Computed values

| crystal | space group | system | theory | remark | surface energy [J/m²] |
|---|---|---|---|---|---|
| TlYS₂ | R3̄m | (0001) surface | r²SCAN+rVV10 | may be polar | 0.9 |
| Zr₂NiAs | P2₁/m | (101̄) surface, non-spin-polarized | r²SCAN | - | 1.6 |
| MnFeCo₂ | Fm3̄m | (210) surface | r²SCAN | - | 2.7 |
| Co₂Sc₂O₃S₂ | Imm2 | (150) surface | r²SCAN | - | 0.6 |
| beta-silver metavanadate | Cm | (401̄) surface | r²SCAN | - | 0.4 |
| HgCd2Te2Se | Cmc21 | (110) surface | r²SCAN+rVV10 | - | 0.3 |
| nordenskiöldine (CaSn(BO₃)₂) | - | (011̄2) surface | r²SCAN | - | 0.9 |
| Ce₂Rh₄Pt₂B | I4/mmm | (100) surface | r²SCAN | - | 1.8 |